Formula  Space group  Theory  Result
Sn2Eu3Se2Te3  R3m  GGA-PBEsol  D_calc 6.829 g/cm³; ⟨dNN⟩ 3.071 Å; unit cell dimension a 4.381 Å; unit cell dimension c 54.16 Å; average Eu-site bond length (6 nearest neighbors) 3.102 Å
CoMn5  P-62m  GGA-PBEsol  lowest Γ-point phonon frequency excluding acoustic modes (imaginary reported as negative) 186.4 cm⁻¹